Calculations on a surface O atom (bonded to 2 Al, and to Ti of the adsorbate; 0.1 Å above the adsorbate-free surface's top heavy atom; one of 2 alike) beside reacted TiCl4 (split into Cl3Ti (on Al and O) and Cl (on Al)) on bare amorphous Al2O3 (coverage 0.90 per nm²) with PBEsol ΔSCF on r2SCAN+rVV10 geometries (remark: its lab check passed, but had no case like this; one small patch, and a learned potential made the glass; other products may be lower) yield a BE(O 1s) relative to E_vac of the surface prior to adsorption (single-line experimental calibration) of 537.21 eV and an oxygen 1s core-electron binding energy shift (ΔCEBE) from the same level in the substrate of 0.32 eV.